Simulation summary

monoclinic ZrO2 (space group P2_1/c), Nb_Zr-Ge_Zr pair, charge -2, spin 1/2, about C1 symmetry, nucleus: Ge with 3 O at 1.95 to 2.02 Å, part of the defect, 3.09 Å from the atom with the most spin
functional: DD-PBE0 on HSE06 geometries
remark: the isotropic part lacks core polarization
isotropic ⁷³Ge hyperfine constant: 4.49 MHz
⁷³Ge anisotropic hf coupling A_aniso (A∥ = A_iso + 2A_aniso): -0.30 MHz

rhombohedral perovskite LaAlO3, N_O-N_O pair, charge 0, atom: Al with 4 O at 1.81 to 1.97 Å and 2 N at 1.86 to 1.89 Å, 1.9 Å from the defect
functional: HSE06 ΔSCF on r2SCAN geometries
remark: such values missed their lab check, which had only other elements
Al 2p core-electron binding energy shift (ΔCEBE) relative to the pristine lattice: -0.84 eV

diamond-cubic Ge (space group Fd-3m), Cu_Ge center, at the measured lattice, charge 0, spin 1/2, about Cs symmetry, nucleus: Ge with 4 Ge at 2.45 to 2.46 Å, 6.17 Å from the atom with the most spin, mean of 2 alike
functional: PBEsol on HSE06 geometries
remark: probably depends on the cell's size; sensitive to the k-mesh; rough, as it's sensitive to the k-mesh; the isotropic part lacks core polarization
isotropic ⁷³Ge hyperfine constant: -3.40 MHz
⁷³Ge anisotropic hf coupling A_aniso (A∥ = A_iso + 2A_aniso): -1.63 MHz

cubic intermetallic ScAl (space group Pm-3m), Re_Al center
functional: optB86b-vdW on r2SCAN geometries
remark: not checked against measurements
solution energy of Re relative to bulk Re and bulk Al: -0.11 eV

Si2Cl6* → SiCl2SiCl3* + Cl* on the Ni-terminated (100) surface of δ-Ni2Si (b < a < c setting) with 1.9 CH2CHCH2/nm² preadsorbed, surface cell area 1.05 nm²
functional: rev-vdW-DF2
remark: this method missed its lab check on clean surfaces' barriers; any barrier to entering the layer is left out; the saddle is mainly another motion than the bond's breaking
transition-state energy relative to the gas-phase reactant: -0.78 eV

amorphous oxide of In and Zn in the atomic ratio 1:1, In atom (bonded to 4 O; to 5 O without the defect; 2.17 Å from the defect) at an O vacancy (charge +2; the missing O was bonded to 1 In and 2 Zn; nearest metals Zn at 2.0 Å, Zn at 2.1 Å, In at 2.2 Å, Zn at 3.4 Å and Zn at 3.6 Å)
functional: r2SCAN
remark: not checked against measurements; a learned potential made the glass; without the cell's charged background, about 0.2 eV higher per unit of positive charge; with the core hole its sign may differ
In 1s BE shift (initial state only) vs. mean In BE of the defect-free film: 0.59 eV
initial-state In 1s core-level binding energy shift relative to the same atom in the defect-free structure: 0.70 eV

gaseous P2H4, name: diphosphane
functional: binary-encounter-Bethe (BEB) theory on G0W0 levels//ωB97X-D3(BJ)
remark: not checked against measurements
rate coefficient for ionization by electron impact (Maxwell–Boltzmann distribution, k_BT_e = 2 eV): 3.6e-16 m³/s
rate coefficient for ionization by electron impact (Maxwell–Boltzmann distribution, k_BT_e = 3 eV): 2.8e-15 m³/s
rate coefficient for ionization by electron impact (Maxwell–Boltzmann distribution, k_BT_e = 5 eV): 1.7e-14 m³/s
rate coefficient for ionization by electron impact (Maxwell–Boltzmann distribution, k_BT_e = 10 eV): 7.8e-14 m³/s

clean rutile GeO2(110), ordered monolayer of the sulfonic acid C18H38O3S (R-SO3H → RSO3* + H*, R = octadecyl, H* on a surface anion), areal density 4.2 nm⁻², 3-molecule supercell
functional: rev-vdW-DF2
remark: not checked against measurements; sensitive to the slab's thickness; not every molecule is bonded to the surface; protons moved, so the layer isn't quite the equation's product
ΔE_rxn per molecule (vs uncoated surface + gas, negative if favourable): -3.25 eV
area-normalized reaction energy with respect to the uncoated substrate and the vapor (negative values favorable): -13.7 eV/nm²

o-HfO2 (space group Pca2_1), Mg_Hf-C_O pair, charge -1, at a 3-fold site of O, C1 symmetry, local vibrational mode: the only one, mainly a stretch of O-C
functional: r2SCAN
fraction of the mode's kinetic energy localized on the defect's C atom: 0.65
mode kinetic energy fraction on O at 1.43 Å from the defect's C: 0.33

NH3-assisted oxidation by H2O2 in water of the Si-Ge bond in a Si(GeH3)3-GeH3 cluster representing SiGe, 1 mol dm⁻³ preassociated etchant, 3 further water molecules treated explicitly, oxidation in more than one elementary step
functional: LC-ωPBE-D3(BJ)/SMD//B3LYP-D4
remark: this method missed its lab check; ωB97M-V's barriers for Ge and SiGe are far above those from measured etch rates
activation free energy at 25 °C (largest rise from the reactants or any earlier minimum): 125.6 kJ mol⁻¹
log₁₀(k_TST/s⁻¹) per bond (25 °C, [preassociated etchant] = 1 M): -9.2

Al(N(CH3)2)3 on the Al termination of Ni2Al3(10-11)
functional: rev-vdW-DF2
ΔZPE of adsorption: 0.03 eV
adsorption-induced work function change at a coverage of one adsorbate per 1.93 nm²: -0.32 eV
highest harmonic vibrational frequency of the adsorbate: 3016 cm⁻¹

cubic nickel silicide (NiSi2) (space group Fm-3m), Rh impurity, chemical potentials bounded by the elemental phases or spontaneous vacancy formation, competing compounds not considered
functional: PBEsol on r2SCAN geometries
remark: the same calculation in r2SCAN missed its lab check; may not be converged with the cell's size; this route is in doubt
activation energy for Si-vacancy-mediated diffusion at equilibrium under Ni-rich conditions, referenced to the most stable site: 1.93 eV
equilibrium Ea for Si-vacancy-assisted diffusion from the ground-state site, Si-rich: 3.61 eV

HfZrO4 (space group Pc), Ga on Hf's site next to Si on Hf's site, polar orthorhombic phase, Hf and Zr in alternate (001) planes, charge 0, spin 1/2, about C1 symmetry, nucleus: Hf with 7 O at 2.10 to 2.27 Å, 3.61 Å from the atom with the most spin
functional: DD-PBE0 on HSE06 geometries
remark: a lower, rearranged state exists
Voronoi atomic spin population ρ: 0.000 electrons

In-Ga-Zn oxide (amorphous, 2:1:3 metal atomic ratio), O atom (neighbours Zn at 1.94 Å (which has 4 O), In at 2.04 Å (5 O), In at 2.05 Å (5 O); 3.08 Å from the defect) at an O vacancy (charge 0; the missing O was bonded to 2 In and 1 Zn; nearest metals Zn at 1.7 Å, In at 1.9 Å, In at 2.1 Å, In at 3.3 Å and Zn at 3.5 Å), broadened by 1 eV, energy scale aligned to the experimental peak of ZnO
functional: LAK with a full core hole on r2SCAN geometries
remark: such values missed their lab check; a learned potential made the glass; it may ionize in a larger cell
O K-edge XANES onset energy at σ = 0.25 Mb: 531.22 eV
O K-edge XAS intensity-weighted average energy (IWAE, 528–548 eV): 538.53 eV
O K-edge XAS peak position (1st of 2 peaks): 533.1 eV
energy of the 2nd of 2 maxima in the oxygen K-edge X-ray absorption spectrum: 538.9 eV

Si(100)-(2×1), with one Cl on each dimer atom, etch step (*Si)SiCl3 + F(g) → *Si• + SiCl3F(g) (F• breaking the last Si-Si back bond; once the site has reacted with 2 Cl2), 1.18 nm² cell
functional: rev-vdW-DF2//r2SCAN+rVV10
remark: not checked against measurements; includes the strain of a crowded layer
overall reaction energy, separated reactants to separated products: -6.37 eV
ΔE from separated reactants to adsorbed products, prior to desorption: -6.66 eV
E_des of the gaseous product: 0.29 eV

sulfur-vacancy–chlorine complex near the interface of amorphous-HfO2-capped monolayer WS2, at a depth of 1.5 Å in single-layer WS2 from interface 1
functional: HISS
remark: one site in one model; shallow levels aren't counted; includes a wider rearrangement of the stack; its depth differs with its charge
energetically favoured charge state with the Fermi level at the valence-band maximum of single-layer WS2: 1 e
energetically favored charge state for a Fermi energy at the bottom of the conduction band of single-layer WS2: -2 e

Si–O bond cleavage in Si(OSiH3)(OH)F-OSiH3 (a cluster model of SiO2) by H3PO4 together with H3O⁺ in aqueous solution, 3 more waters included explicitly, 1 mol dm⁻³ etchant with its components already associated, proceeds associatively
functional: r2SCAN-D4/SMD//B3LYP-D4
remark: this method missed its lab check
activation free energy at 25 °C (largest rise from the reactants or any earlier minimum): 67.0 kJ mol⁻¹
log₁₀(k_TST/s⁻¹) per bond (25 °C, [preassociated etchant] = 1 M): 1.0

isolated Zr adatom at the A step of stepped Re(0001) (square microfacet)
functional: r2SCAN+rVV10
remark: this method missed its lab check on metal adatoms
Ead at the lower side of the step edge (isolated-atom reference, negative = stable): -7.439 eV

Rh/Ag(100), single adatom at a close-packed step
functional: r2SCAN+rVV10
remark: this method missed its lab check on metal adatoms; the adatom is metastable, as it's lower once it enters or rearranges the surface
Ead at the lower side of the step edge (isolated-atom reference, negative = stable): -3.743 eV

O migration (inward) at ZrSi2(021) (Si termination), axes c < a < b, the most weakly bound atom of an adsorbed layer of 9.8 O atoms/nm² (6 per cell), with the others left on the surface, from its most stable site up to 2.58 Å deep to that 2.58 to 5.16 Å deep
functional: r2SCAN+rVV10 on rescaled rev-vdW-DF2 geometries
remark: not checked against measurements; metastable, as a structure with a displaced host atom lies lower
overall barrier height excluding zero-point energy: 2.65 eV

the aqueous cleavage of the Si-O bond of Si(NH2)(OH)2-OSiH3 (a cluster model of silicon oxynitride) by OH⁻ with N(CH3)4⁺, 3 further explicit waters, etchant at 1 mol/L, its parts already together, associative path
functional: ωB97M-V/SMD//B3LYP-D4
remark: this method missed its lab check
activation free energy at 25 °C (largest rise from the reactants or any earlier minimum): 50.6 kJ mol⁻¹
log₁₀(k_TST/s⁻¹) per bond (25 °C, [preassociated etchant] = 1 M): 3.9

elementary step SiCl4* → SiCl3* + Cl* on CoSi2(111) (Si termination) with N,N'-diisopropylacetamidinate pre-adsorbed at 1.3 per nm², 1.49 nm² cell, iPr-amd: N,N'-diisopropylacetamidinate
functional: harmonic transition-state theory on rev-vdW-DF2
remark: this method missed its lab check on clean surfaces' barriers; the saddle is mainly another motion than the bond's breaking; may be too fast, as any rise to the separated fragments isn't counted
log10 of the rate constant of the forward reaction in s⁻¹ at 200 °C: 2.0
log10 of the rate constant of the forward reaction in s⁻¹ at 300 °C: 3.8
log10 of the rate constant of the forward reaction in s⁻¹ at 400 °C: 5.1
log10(reaction probability per collision from the gas) at 300 °C, site blocking by the layer ignored: -8.3

in-plane Pd diffusion at the Ir(111)/TiN(111) coincidence interface (Ti-terminated TiN), 16:13 heterointerface supercell, azimuthal angle 13.9°, misfit strain of 0.8% and 0.8% accommodated in TiN
functional: PBEsol
remark: the same calculation in r2SCAN missed its lab check; an idealized interface; metastable, as the host can rebuild around the defect
diffusion activation energy along [-101], including any defect formation: 3.96 eV
diffusion activation energy along [1-21], including any defect formation: 3.96 eV
activation energy in the easiest direction minus the bulk value: -0.58 eV
ΔQ + E_seg for the direction of lowest activation energy, with ΔQ = Qgb − Q_bulk: -0.88 eV

clean Au(111) surface with adsorbed methanol, associative (non-dissociative) adsorption at 0.86 nm⁻²
functional: r2SCAN+rVV10
remark: the real surface's reconstruction is left out
surface distortion energy: 0.01 eV
adsorbate distortion energy: 0.00 eV
interaction energy between the deformed adsorbate and the deformed surface: -0.48 eV
non-local van der Waals contribution to the adsorption energy: -0.21 eV
ΔZPE of adsorption: 0.03 eV
highest harmonic wavenumber of the adsorbate: 3746 cm⁻¹